DFT results

Calculations on KSrMg4 [F-43m] with DFT-LDA yield a formation energy per atom of 0.02 eV atom⁻¹. Calculations on TiNb2WN4 [Pmm2] with r2SCAN+SOC yield a formation energy per atom of -1.19 eV atom⁻¹. With PET-OMAD-S (machine-learned potential), we obtain for K2Zn2STe2 [C2/m] a formation energy per atom of -0.80 eV atom⁻¹. With DFT (PBEsol), we obtain for MgZn7S7Se [P3m1] a formation energy per atom of -0.86 eV atom⁻¹. Calculations on Al2RuGa3 [R-3m] with DFT-LDA yield a formation energy per atom of -0.06 eV atom⁻¹. Calculations on ZrPdGeSi [Pmn21] with DFT (PBEsol) yield a formation energy per atom of -0.66 eV atom⁻¹. Calculations on KSc2NbO6 [C2/m] with DFT (PBEsol) yield a formation energy per atom of -2.98 eV atom⁻¹. With WC, we obtain for Ag2AlBSe4 [I-4] (remark: doubtful: it includes the strain energy of another functional's geometry) a formation energy per atom of -0.31 eV atom⁻¹. With DFT (PBEsol), we obtain for In2Te [Cmcm] a formation energy per atom of -0.16 eV atom⁻¹. In experiments on In2Te (phase not stated), the formation enthalpy is -19 kcal/mol (298 K). Calculations on Al5N4As [Imm2] with r2SCAN+rVV10 yield a formation energy per atom of -1.23 eV atom⁻¹. With PET-MAD-S 1.6 (machine-learned potential), we obtain for InGa2AlAs4 [R3m] a formation energy per atom of -0.45 eV atom⁻¹. Calculations on SbNbO4 [P21/c] with r2SCAN+D3(BJ)-ATM (remark: doubtful: it includes the strain energy of another functional's geometry) yield a formation energy per atom of -2.27 eV atom⁻¹. Calculations on B2GaAl2N5 [I-4m2] with DFT (PBEsol) yield a formation energy per atom of -0.94 eV atom⁻¹. Calculations on Ti3Ge [Pm-3n] with SevenNet-l3i5 (machine-learned potential) yield a formation energy per atom of -0.53 eV atom⁻¹. With DFT (PBEsol), we obtain for Cd6Si2N [Fm-3m] a formation energy per atom of 0.42 eV atom⁻¹. Calculations on Hf3NbC2N2 [P4/mmm] with hybrid DFT (HSE06) yield a formation energy per atom of -1.34 eV atom⁻¹. With hybrid DFT (HSE06), we obtain for Al4N3Sb [Pm] a formation energy per atom of -0.74 eV atom⁻¹. Calculations on MgAu2Sn [P4/mmm] with DFT (r2SCAN) yield a formation energy per atom of -0.27 eV atom⁻¹. With DFT (PBEsol), we obtain for CsRb2I3 [P-3m1] a formation energy per atom of -1.66 eV atom⁻¹. With DFT (r2SCAN), we obtain for CoCrF6 [R-3] (remark: not the ground state) a formation energy per atom of -2.60 eV atom⁻¹. With hybrid DFT (HSE06), we obtain for ScZr2Zn6 [P6/mmm] (remark: doubtful: it includes the strain energy of another functional's geometry) a formation energy per atom of -0.32 eV atom⁻¹. With DFT-LDA, we obtain for Cd3ZnSTe3 [Amm2] a formation energy per atom of -0.40 eV atom⁻¹. Calculations on K2PtP2 [Cmcm] with r2SCAN+SOC yield a formation energy per atom of -0.64 eV atom⁻¹. With AM05, we obtain for CsRbLi2Hg2S4 [Cmm2] a formation energy per atom of -1.05 eV atom⁻¹. With SCAN+rVV10, we obtain for ZrSnSe2Te2 [P3m1] a formation energy per atom of -0.70 eV atom⁻¹. With MS-PBEl, we obtain for Bi2InTeSe3Cl [Cm] (remark: doubtful: it includes the strain energy of another functional's geometry) a formation energy per atom of -0.39 eV atom⁻¹. With SevenNet-0 (machine-learned potential), we obtain for AuInGe2O6 [R3] a formation energy per atom of -1.09 eV atom⁻¹. Calculations on Sr2MnWO6 [I4/m] with r2SCAN+rVV10 (remark: not the ground state; doubtful: it includes the strain energy of another functional's geometry) yield a formation energy per atom of -2.85 eV atom⁻¹. Calculations on Bi4SSe5 [C2/m] with PET-MAD-S 1.6 (machine-learned potential) yield a formation energy per atom of -0.36 eV atom⁻¹. Calculations on CoNiCuSn2 [P3m1] with LAK yield a formation energy per atom of 0.16 eV atom⁻¹. With r2SCAN+D3(BJ)+SOC, we obtain for Mg3CuZn2 [P4/mmm] a formation energy per atom of -0.07 eV atom⁻¹. Calculations on AgBiOTe [P4/nmm] with MS-B86bl yield a formation energy per atom of -0.49 eV atom⁻¹.